Calculated properties

DFT-r2SCAN gives Nb₄Al₂CN (P3̄m1, trigonal) an electrons per atom (filled shells, N 2p) of 4.0 and a band centre from the Fermi level (filled shells, N 2p) of -5.99 eV.

DFT-r2SCAN predicts that La8GaGe5 (I-4) has an electrons per atom (filled shells, Ga 4p) of 2.2, a band centre from the Fermi level (filled shells, Ga 4p) of -0.77 eV, an electrons per atom (filled shells, Ge 4s) of 1.4, a band centre from the Fermi level (filled shells, Ge 4s) of -7.47 eV, an electrons per atom (filled shells, Ge 4p) of 3.0 and a band centre from the Fermi level (filled shells, Ge 4p) of -1.30 eV.

r²SCAN+U gives silver plutonium fluoride (Ag₄PuF₁₀) (I4/m, tetragonal) an electrons per atom (filled shells, F 2p) of 5.6 and a band centre from the Fermi level (filled shells, F 2p) of -3.88 eV.

r²SCAN+rVV10 predicts that silver mercury bromide (AgHg₂Br₆) (C2/c, monoclinic) has an electrons per atom (filled shells, Ag 4d) of 9.6, a band centre from the valence band top (filled shells, Ag 4d) of -3.61 eV, an electrons per atom (filled shells, Hg 5d) of 9.9, a band centre from the valence band top (filled shells, Hg 5d) of -6.09 eV, an electrons per atom (filled shells, Br 4p) of 5.4 and a band centre from the valence band top (filled shells, Br 4p) of -1.99 eV.